Calculations on gaseous MoCl3(NH2) (name: amidotrichloromolybdenum) with B2GP-PLYP-D3(BJ)//ωB97X-D3(BJ) (remark: not checked against measurements) yield a first vertical ionization energy of 8.09 eV, an AIE of 7.82 eV, an EA (vertical) of 1.40 eV, an electron affinity (adiabatic) of 2.29 eV and an anion vertical electron detachment energy (VEDE) of 3.20 eV.
With PBE0-D3(BJ)//ωB97X-D3(BJ), we obtain for gaseous Ga(allyl)Me2 (name: (allyl)dimethylgallium) (remark: not checked against measurements) a first vertical ionization energy of 8.25 eV, an AIE of 7.41 eV, an electron affinity (adiabatic) of 0.15 eV and an anion vertical electron detachment energy (VEDE) of 0.87 eV.
Calculations on gaseous AcOtBu (name: tert-butyl acetate) with B2GP-PLYP-D3(BJ)//ωB97X-D3(BJ) yield a first vertical ionization energy of 10.03 eV and an AIE of 9.59 eV.
With r²SCAN-D4//ωB97X-D3(BJ), we obtain for gaseous GeCl4(NHMe2) (name: tetrachloro(dimethylamine)germanium) (remark: not checked against measurements) a first vertical ionization energy of 9.84 eV, an adiabatic ionization energy (AIE) with the cation as a loose complex of fragments of 7.90 eV, an EA (vertical) of 0.72 eV, an electron affinity (adiabatic) of 2.07 eV and an anion vertical electron detachment energy (VEDE) of 3.03 eV.
Calculations on gaseous BMeBr (name: bromo(methyl)boron) with r²SCAN-D4//ωB97X-D3(BJ) (remark: not checked against measurements) yield a first vertical ionization energy of 8.04 eV, an EA (vertical) of 0.09 eV, an electron affinity (adiabatic) of 0.55 eV and an anion vertical electron detachment energy (VEDE) of 1.20 eV.
With r²SCAN-D4//ωB97X-D3(BJ), we obtain for gaseous Si(NsBu2) (name: (di-sec-butylamido)silicon) (remark: not checked against measurements) a first vertical ionization energy of 6.19 eV and an AIE of 5.87 eV.
Calculations on gaseous GeBr2 (name: dibromogermylene) with PBE0-D3(BJ)//ωB97X-D3(BJ) yield a first vertical ionization energy of 9.77 eV.
With B2GP-PLYP-D3(BJ)//ωB97X-D3(BJ), we obtain for gaseous NCl (name: nitrogen monochloride) (remark: not checked against measurements; spin-contaminated) a first vertical ionization energy of 11.25 eV.
With B2GP-PLYP-D3(BJ)//ωB97X-D3(BJ), we obtain for gaseous RuH2Cl (name: chlorodihydridoruthenium) (remark: not checked against measurements; a species has a lower, rearranged form) a first vertical ionization energy of 8.75 eV, an EA (vertical) of 1.47 eV and an electron affinity (adiabatic) of 2.35 eV.
Calculations on gaseous SiF2ClI (name: chlorodifluoroiodosilane) with CCSD(T)//ωB97X-D3(BJ) yield a first vertical ionization energy of 10.54 eV and an AIE of 10.10 eV.
Calculations on gaseous Ru(acac)3 (name: tris(acetylacetonato)ruthenium) with PBE0-D3(BJ)//ωB97X-D3(BJ) (remark: not checked against measurements) yield a first vertical ionization energy of 6.54 eV, an AIE of 6.34 eV, an EA (vertical) of 1.33 eV, an electron affinity (adiabatic) of 1.55 eV and an anion vertical electron detachment energy (VEDE) of 1.67 eV.
With CCSD(T)//ωB97X-D3(BJ), we obtain for gaseous Ga(NCO)2 (name: bis(isocyanato)gallium) (remark: not checked against measurements) a first vertical ionization energy of 9.06 eV, an AIE of 8.02 eV, an EA (vertical) of 2.58 eV, an electron affinity (adiabatic) of 3.27 eV and an anion vertical electron detachment energy (VEDE) of 4.00 eV.
Calculations on gaseous Mo(NtBu)Cl2 (name: (tert-butylimido)dichloromolybdenum) with r²SCAN-D4//ωB97X-D3(BJ) (remark: not checked against measurements) yield a first vertical ionization energy of 7.90 eV, an AIE of 7.63 eV and an EA (vertical) of 1.27 eV.
With r²SCAN-D4//ωB97X-D3(BJ), we obtain for gaseous Si(O)H2 (name: dihydridooxosilicon) (remark: this method's mean absolute error is over its lab check's limit) a first vertical ionization energy of 10.70 eV.
Calculations on gaseous ZrH2Cl2 (name: dichlorodihydridozirconium) with PBE0-D3(BJ)//ωB97X-D3(BJ) (remark: not checked against measurements) yield a first vertical ionization energy of 10.92 eV, an AIE (cation rearranges) of 8.31 eV, an EA (vertical) of 1.08 eV, an electron affinity (adiabatic) of 1.39 eV and an anion vertical electron detachment energy (VEDE) of 1.66 eV.
Calculations on gaseous SO2Cl (name: chlorodioxosulfur) with CCSD(T)//ωB97X-D3(BJ) (remark: not checked against measurements) yield a first vertical ionization energy of 10.89 eV, an AIE of 9.86 eV, an EA (vertical) of 3.18 eV and an anion vertical electron detachment energy (VEDE) of 4.62 eV.
Calculations on gaseous SCl (name: sulfur monochloride) with B2GP-PLYP-D3(BJ)//ωB97X-D3(BJ) (remark: not checked against measurements) yield a first vertical ionization energy of 9.61 eV, an EA (vertical) of 2.24 eV and an anion vertical electron detachment energy (VEDE) of 2.52 eV.
With PBE0-D3(BJ)//ωB97X-D3(BJ), we obtain for gaseous CuHCl (name: chlorohydridocopper) (remark: not checked against measurements) a first vertical ionization energy of 10.78 eV and an AIE (cation rearranges) of 7.40 eV.
Calculations on gaseous PtF3 (name: platinum trifluoride) with CCSD(T)//ωB97X-D3(BJ) (remark: not checked against measurements) yield a first vertical ionization energy of 11.88 eV, an EA (vertical) of 3.62 eV, an electron affinity (adiabatic) of 3.93 eV and an anion vertical electron detachment energy (VEDE) of 4.25 eV.
Calculations on gaseous WCl4 (name: tungsten tetrachloride) with ωB97M-V//ωB97X-D3(BJ) (remark: not checked against measurements) yield a first vertical ionization energy of 8.52 eV, an AIE of 8.25 eV, an EA (vertical) of 1.65 eV, an electron affinity (adiabatic) of 2.30 eV and an anion vertical electron detachment energy (VEDE) of 2.93 eV.
With ωB97M-V//ωB97X-D3(BJ), we obtain for gaseous CrF (name: chromium monofluoride) (remark: not checked against measurements) a first vertical ionization energy of 8.07 eV, an AIE of 7.99 eV, an EA (vertical) of 0.89 eV, an electron affinity (adiabatic) of 0.91 eV and an anion vertical electron detachment energy (VEDE) of 0.94 eV.
With PBE0-D3(BJ)//ωB97X-D3(BJ), we obtain for gaseous Ta(iPr)F4 (name: tetrafluoro(isopropyl)tantalum) (remark: not checked against measurements) a first vertical ionization energy of 10.31 eV, an AIE of 8.85 eV, an EA (vertical) of 0.38 eV, an electron affinity (adiabatic) of 0.87 eV and an anion vertical electron detachment energy (VEDE) of 1.85 eV.
Calculations on gaseous Si(tBu)Cl2 (name: (tert-butyl)dichlorosilicon) with PBE0-D3(BJ)//ωB97X-D3(BJ) (remark: not checked against measurements) yield a first vertical ionization energy of 8.09 eV, an AIE of 7.06 eV, an EA (vertical) of 1.25 eV and an anion vertical electron detachment energy (VEDE) of 2.77 eV.
With B2GP-PLYP-D3(BJ)//ωB97X-D3(BJ), we obtain for gaseous GaH(AsH3) (name: (arsine)hydridogallium) (remark: not checked against measurements) a first vertical ionization energy of 7.74 eV, an AIE of 7.31 eV, an EA (vertical) of 0.07 eV, an electron affinity (adiabatic) of 0.18 eV and an anion vertical electron detachment energy (VEDE) of 0.28 eV.